Computed values

r²SCAN+rVV10 gives Sc2S in P63/mmc a density of states within about 0.2 eV of the Fermi level of 1.610 states/eV per atom.

DFT (PBEsol) gives In2AgSn2 in P3m1 a density of states within about 0.2 eV of the Fermi level of 0.479 states/eV per atom, a Drude plasma energy (mean over directions) of 7.390 eV, a Drude plasma energy (in the basal plane) of 7.053 eV, a Drude plasma energy (along c) of 8.021 eV, a resistivity times mean free path, ρλ (mean over directions) of 9.982 10⁻¹⁶ Ω m² and a resistivity times mean free path, ρλ (in the basal plane) of 10.93 10⁻¹⁶ Ω m².